Task: estimate the r2SCAN+rVV10 result for Pca2_1 Hf0.5Zr0.5O2:(Y,Sc) with 3.12% Y and 3.12% Sc on the cation sublattice and 1.56% charge-compensating V_O on the O sublattice (zero stress, one Hf15Zr15YScO63 special quasirandom structure (SQS)) (remark: not checked against measurements).
Answer: lattice parameter a 5.251 angstrom, lattice constant b 5.050 angstrom and c-axis lattice constant 5.084 angstrom

Q: What does r2SCAN meta-GGA give for h-BN-like Al0.67Sc0.33N with 12.5% La substitution on the cation sublattice, layers constrained to be planar (zero stress, one Al26Sc16La6N48 special quasirandom structure (SQS)) (remark: not checked against measurements)?
A: The lattice parameter a is 3.602 angstrom and the c-axis lattice constant is 4.378 angstrom.